| crystal | symmetry | system | method | remark | result |
|---|---|---|---|---|---|
| an adlayer of CH3C on Ni-terminated δ-Ni2Si(100) (axes b < a < c) | - | 1.05 nm² cell | rev-vdW-DF2 | - | work function Φ at 1.0 nm⁻² 4.45 eV; layer-averaged Bader charge of the adsorbates at a surface density of 1.0 nm⁻² -0.93 e; work function Φ at 1.9 nm⁻² 4.01 eV; layer-averaged Bader charge of the adsorbates at a surface density of 1.9 nm⁻² -0.93 e; work function Φ at 2.9 nm⁻² 3.88 eV; layer-averaged Bader charge of the adsorbates at a surface density of 2.9 nm⁻² -0.96 e |
| CH₃C overlayer on Ni(111) | - | 0.85 nm² cell | rev-vdW-DF2 | - | work function Φ at 5.9 nm⁻² 3.64 eV; layer-averaged Bader charge of the adsorbates at a surface density of 5.9 nm⁻² -0.34 e; work function Φ at 7.1 nm⁻² 3.50 eV; layer-averaged Bader charge of the adsorbates at a surface density of 7.1 nm⁻² -0.35 e; work function Φ at 8.3 nm⁻² 3.38 eV; layer-averaged Bader charge of the adsorbates at a surface density of 8.3 nm⁻² -0.35 e |
| RhAl (rhodium aluminide) | Pm3̄m | free-standing 4 nm thick (110) film, 19 atomic layers | RPBE on rescaled r2SCAN geometries | this method missed its lab check on elements' work functions | electron work function 4.75 eV |
| NiSi(010) (Pnma, b < a and b < c) with 3.5 Br atoms per nm² adsorbed on the clean surface | - | 1.13 nm² cell | RPBE//r2SCAN+rVV10 | a rebuilt layer, which a real surface needn't reach; the starting surface has a lower form | φ 4.94 eV; modification-induced work function change, ΔΦ 0.39 eV |